DFT results

Calculations on SiH3(NEt2) adsorbed on bare Ru(0001) (coverage 0.99 per nm², reacted: split into SiC4H10N (on Ru) and 3 × H (on Ru), 2 Si-H and 1 C-H bonds opened) with rev-vdW-DF2 yield a closest bonding distance of adsorbate Si to surface Ru of 2.35 angstrom.